Computed values

ruthenium aluminide [Pm-3m, #221], random substitution of aluminum by sulfur, 11.8 defects per 100 lattice sites, i.e. 24% of the Al sublattice, static lattice, directionally averaged; PBEsol + Kubo-Greenwood (remark: not checked against measurements); electrical resistivity in the T → 0 limit 50.1 μΩ·cm; specific residual resistivity of the defects ρ_0/c 4.2 μΩ cm per % of sites
Ru [P63/mmc], randomly placed interstitial N atoms, 6.2 per 100 lattice sites, atoms at rest, averaged over directions; r2SCAN + Kubo-Greenwood on PBEsol geometries (remark: not checked against measurements); electrical resistivity in the T → 0 limit 32.3 μΩ·cm; specific residual resistivity of the defects ρ_0/c 5.2 μΩ cm per % of sites
ditantalum nitride [P-3m1, #164], random substitution of nitrogen by oxygen, 12.1 defects per 100 lattice sites, i.e. 36% of the N sublattice, static lattice, directionally averaged; LDA + Kubo-Greenwood on PBEsol geometries (remark: not checked against measurements; the extrapolation to zero broadening is over 20% unsure; a cell changed shape, which a film might not allow); electrical resistivity in the T → 0 limit 18.9 μΩ·cm; specific residual resistivity of the defects ρ_0/c 1.6 μΩ cm per % of sites
tantalum metal [Im-3m, #229], random substitution of tantalum by silicon, defect-to-lattice-site ratio 12.0:100, frozen ions, orientationally averaged; r2SCAN + Kubo-Greenwood on PBEsol geometries (remark: not checked against measurements); electrical resistivity in the T → 0 limit 68.4 μΩ·cm; specific residual resistivity of the defects ρ_0/c 5.7 μΩ cm per % of sites
amorphous Ru54Ta36N10, melt-quenched, atoms at rest; LDA + Kubo-Greenwood on PBEsol geometries (remark: the same calculation in r2SCAN missed its lab check on glasses; a learned potential made the glass); resistivity at 0 K 148 μΩ·cm
hafnium mononitride [Fm-3m, #225], N lattice sites left vacant at random, 12.0 defects per 100 lattice sites, i.e. 24% of the N sublattice, static lattice, directionally averaged; LDA + Kubo-Greenwood on PBEsol geometries (remark: not checked against measurements); electrical resistivity in the T → 0 limit 132 μΩ·cm; specific residual resistivity of the defects ρ_0/c 11 μΩ cm per % of sites
amorphous W45B30N25, melt-quenched, atoms at rest; LDA + Kubo-Greenwood on PBEsol geometries (remark: the same calculation in r2SCAN missed its lab check on glasses; some light atoms bonded to each other; a learned potential made the glass); resistivity at 0 K 229 μΩ·cm
Al-Ir compound Al3Ir [P63/mmc, #194], disorder due to antisite defects, direction-averaged, atomic motion neglected, long-range order 0.75, ordered limit 1, random limit 0; r2SCAN + Kubo-Greenwood on PBEsol geometries (remark: not checked against measurements; the perfect host distorts too; the lattice partly rebuilt itself on relaxing); electrical resistivity in the T → 0 limit 226 μΩ·cm